Calculated properties

alpha-quartz SiO2 in P3221, Al on Si's site next to F on O's site, charge +1, spin 1/2, about C1 symmetry, nucleus: O with 1 Si at 1.65 Å and 1 Al at 1.72 Å, with the most spin
functional: DD-PBE0 on HSE06 geometries
remark: HSE06, which gave the structure, may spread the hole too far
isotropic ¹⁷O hyperfine coupling a: -50.4 MHz
axial ¹⁷O hyperfine coupling b (A∥ = a + 2b): -101 MHz
net spin on the atom (in its Voronoi cell): 0.631 electrons